Computed values

AuSc2YO (P4/mmm, no. 123) / DFT (r2SCAN) / Y 4d PDOS per atom integrated over occupied states: 2.2 / EF-referenced center of mass of the occupied Y 4d partial DOS: -2.23 eV / Sc 3d PDOS per atom integrated over occupied states: 1.8 / EF-referenced center of mass of the occupied Sc 3d partial DOS: -1.76 eV / Au 5d PDOS per atom integrated over occupied states: 9.5 / EF-referenced center of mass of the occupied Au 5d partial DOS: -4.63 eV
ScBaS2F (P4/mmm, no. 123) / DFT (r2SCAN) / F 2p PDOS per atom integrated over occupied states: 5.6 / occupied F 2p band center relative to the valence band maximum: -5.61 eV
Y2Pt6Sn (C2/m) / DFT (r2SCAN) / Sn 5p PDOS per atom integrated over occupied states: 2.7 / EF-referenced center of mass of the occupied Sn 5p partial DOS: -4.53 eV
KAcPdO3 (C2/m) / DFT (r2SCAN) / K 3p PDOS per atom integrated over occupied states: 5.9 / occupied K 3p band center relative to the valence band maximum: -13.27 eV / Pd 4d PDOS per atom integrated over occupied states: 8.5 / occupied Pd 4d band center relative to the valence band maximum: -2.52 eV / Ac 6d PDOS per atom integrated over occupied states: 1.1 / occupied Ac 6d band center relative to the valence band maximum: -3.09 eV
PaRb2S3 (C2/m, no. 12) / r2SCAN+rVV10 / Rb 4p PDOS per atom integrated over occupied states: 6.0 / occupied Rb 4p band center relative to the valence band maximum: -11.91 eV / Pa 6d PDOS per atom integrated over occupied states: 2.3 / Pa 5f PDOS per atom integrated over occupied states: 1.8 / occupied Pa 5f band center relative to the valence band maximum: -1.17 eV / S 3p PDOS per atom integrated over occupied states: 4.8
SiC (silicon carbide) (P63mc, no. 186) / DFT (r2SCAN) / Si 3p PDOS per atom integrated over occupied states: 2.0 / C 2p PDOS per atom integrated over occupied states: 3.8 / occupied C 2p band center relative to the valence band maximum: -3.67 eV
Sr5As2 (C2/c) / r2SCAN+rVV10 / As 4s PDOS per atom integrated over occupied states: 1.8 / EF-referenced center of mass of the occupied As 4s partial DOS: -10.64 eV / As 4p PDOS per atom integrated over occupied states: 4.9 / EF-referenced center of mass of the occupied As 4p partial DOS: -2.64 eV
Ga2CuPd2Mg (P-3m1, no. 164) / DFT (r2SCAN) / Ga 4p PDOS per atom integrated over occupied states: 2.5 / EF-referenced center of mass of the occupied Ga 4p partial DOS: -3.69 eV
Heusler ScCu2Ga (Fm-3m) / DFT (r2SCAN) / Sc 3d PDOS per atom integrated over occupied states: 2.1 / EF-referenced center of mass of the occupied Sc 3d partial DOS: -2.29 eV / Cu 3d PDOS per atom integrated over occupied states: 9.7 / EF-referenced center of mass of the occupied Cu 3d partial DOS: -3.41 eV / Ga 4s PDOS per atom integrated over occupied states: 1.3 / EF-referenced center of mass of the occupied Ga 4s partial DOS: -7.03 eV
Ca4CuAuN2 (Amm2) / DFT (r2SCAN) / Cu 3d PDOS per atom integrated over occupied states: 9.9 / EF-referenced center of mass of the occupied Cu 3d partial DOS: -2.32 eV / Au 5d PDOS per atom integrated over occupied states: 9.9 / EF-referenced center of mass of the occupied Au 5d partial DOS: -4.50 eV / N 2p PDOS per atom integrated over occupied states: 4.8 / EF-referenced center of mass of the occupied N 2p partial DOS: -1.47 eV
Ca3Ga2Sn4 (C2/m) / DFT (r2SCAN) / Ga 4s PDOS per atom integrated over occupied states: 1.2 / EF-referenced center of mass of the occupied Ga 4s partial DOS: -6.39 eV / Ga 4p PDOS per atom integrated over occupied states: 2.3 / EF-referenced center of mass of the occupied Ga 4p partial DOS: -3.19 eV / Sn 5s PDOS per atom integrated over occupied states: 1.5 / EF-referenced center of mass of the occupied Sn 5s partial DOS: -6.93 eV
ZnIrY (P-62m, no. 189) / DFT (r2SCAN) / Y 4d PDOS per atom integrated over occupied states: 2.2 / EF-referenced center of mass of the occupied Y 4d partial DOS: -2.86 eV / Ir 5d PDOS per atom integrated over occupied states: 8.4 / EF-referenced center of mass of the occupied Ir 5d partial DOS: -2.45 eV / Zn 3d PDOS per atom integrated over occupied states: 10 / EF-referenced center of mass of the occupied Zn 3d partial DOS: -7.22 eV